Q: What does r2SCAN+rVV10 give for the tetragonal MnPd(101)/orthorhombic Si2N2O(100) interface, coincidence cell 2?
A: The shortest interatomic distance across the interface is 1.93 angstrom.